DFT results

* MoNi8 (space group I4/mmm): MACE-MPA-0 (machine-learned potential) G_VRH 93.78 GPa, isotropic Young's modulus in the Voigt–Reuss–Hill (VRH) scheme 245.0 GPa, elastic stiffness coefficient c11 349.1 GPa, elastic stiffness coefficient c12 93.85 GPa, elastic stiffness coefficient c13 175.2 GPa, elastic stiffness coefficient c33 314.1 GPa
* Hf2SSe3 (space group P2_1/m): MACE-MPA-0+D3(BJ) (machine-learned potential) G_VRH 26.48 GPa, isotropic Young's modulus in the Voigt–Reuss–Hill (VRH) scheme 63.46 GPa, νH 0.198
* Hf3ZrPd4Ge4 (space group Pm): r2SCAN meta-GGA G_VRH 82.65 GPa, isotropic Young's modulus in the Voigt–Reuss–Hill (VRH) scheme 212.6 GPa, energy of mixing ΔE_mix (reference states: ZrPdGe and HfPdGe, both in space group Pnma) -0.041 meV per atom, νH 0.286, longitudinal sound speed in the polycrystalline material 5.005 km/s, S-wave velocity of the polycrystalline material 2.738 km/s
* HgZn3SSe3 (space group Cm): Stillinger-Weber (force field) G_VRH 28.00 GPa, isotropic Young's modulus in the Voigt–Reuss–Hill (VRH) scheme 74.01 GPa, νH 0.322, longitudinal sound speed in the polycrystalline material 4.238 km/s, S-wave velocity of the polycrystalline material 2.174 km/s, ΘD (elastic) 253.7 K
* La3YSc2O6 (space group C2/m): MACE-MPA-0 (machine-learned potential) G_VRH 42.70 GPa, isotropic Young's modulus in the Voigt–Reuss–Hill (VRH) scheme 111.3 GPa, highest phonon frequency at q = 0 for the cell used in the calculation 556.2 cm-1, energy of mixing ΔE_mix (reference states: LaYO2 and LaScO2, both in space group R-3m) 17.85 meV per atom, νH 0.304, longitudinal sound speed in the polycrystalline material 5.666 km/s
* Ti3Rh2NiGaAl2 (space group Amm2): HSE06 hybrid DFT G_VRH 92.96 GPa, isotropic Young's modulus in the Voigt–Reuss–Hill (VRH) scheme 237.0 GPa, νH 0.275
* TiMoGe (space group Pnma): PET-OMat-S (machine-learned potential) G_VRH 91.44 GPa, isotropic Young's modulus in the Voigt–Reuss–Hill (VRH) scheme 232.9 GPa, highest phonon frequency at q = 0 for the cell used in the calculation 326.2 cm-1, νH 0.273, longitudinal sound speed in the polycrystalline material 6.253 km/s, S-wave velocity of the polycrystalline material 3.492 km/s
* In2AlGa3P4As2 (space group C2): GFN1-xTB (tight binding) G_VRH 30.33 GPa, isotropic Young's modulus in the Voigt–Reuss–Hill (VRH) scheme 79.25 GPa, highest phonon frequency at q = 0 for the cell used in the calculation 375.8 cm-1, energy of mixing ΔE_mix (reference states: InAl2P2As and InGa2P2As, both in space group Imm2) -21.91 meV per atom, νH 0.306, empirical-model Hv 4.580 GPa
* Ag2MnSbSe4 (space group Pmn21): MACE-MPA-0 (machine-learned potential) G_VRH 5.42 GPa, isotropic Young's modulus in the Voigt–Reuss–Hill (VRH) scheme 15.56 GPa, νH 0.435
* CuCd2InS4 (space group I-42m): PET-OMat-S (machine-learned potential) G_VRH 21.27 GPa, isotropic Young's modulus in the Voigt–Reuss–Hill (VRH) scheme 56.88 GPa, elastic stiffness coefficient c11 73.90 GPa, elastic stiffness coefficient c12 49.05 GPa, elastic stiffness coefficient c13 50.50 GPa, elastic stiffness coefficient c33 76.33 GPa
* K2NaPb2Cl8 (space group P-1): PET-MAD-S 1.6 (machine-learned potential) G_VRH 5.84 GPa, isotropic Young's modulus in the Voigt–Reuss–Hill (VRH) scheme 14.27 GPa, highest phonon frequency at q = 0 for the cell used in the calculation 199.6 cm-1, energy of mixing ΔE_mix (reference states: K3Pb2Cl8 and Na3Pb2Cl8, both in space group P-1) -1.761 meV per atom, νH 0.222, longitudinal sound speed in the polycrystalline material 2.420 km/s
* Mg3Y3AgZn2 (space group P-62m): SevenNet-l3i5 (machine-learned potential) (remark: doubtful: it relaxed to a cell whose proportions differ from the given one's by over 8%) G_VRH 13.83 GPa, isotropic Young's modulus in the Voigt–Reuss–Hill (VRH) scheme 38.27 GPa, elastic stiffness coefficient c11 74.56 GPa, elastic stiffness coefficient c12 39.88 GPa, elastic stiffness coefficient c13 53.04 GPa, elastic stiffness coefficient c33 55.80 GPa